hexagonal MoVSe4 (P-6m2)
functional: WC
magnetization M: 0.15 Bohr magnetons per atom

rhombohedral Co2Ni2Al3 (R-3m)
functional: GGA-PBE
magnetization M: 0.37 Bohr magnetons per atom